DFT results

formula	case	method	remark	net GPC (Ru, 100 °C) [atoms/nm²]	net GPC (Ru, 200 °C) [atoms/nm²]	net GPC (Ru, 300 °C) [atoms/nm²]	net GPC (Ru, 400 °C) [atoms/nm²]
thermal (plasma-free) ALD of Ru on Ru(0001), Ru(chd)(CO)3 + H2 chemistry	doses: 10 Pa for 2 s then 100 Pa for 10 s, with 5 s purges, chd: 1,3-cyclohexadiene	a mean-field microkinetic model on r2SCAN+rVV10//rev-vdW-DF2 (worse than guessing on published processes)	this model missed its lab check; the model has no sink for the precursor's carbon, so any that stays limits growth; unlimited, CVD-like growth from an endless supply of gas, with solid C favoured	0.19	190	25000	120000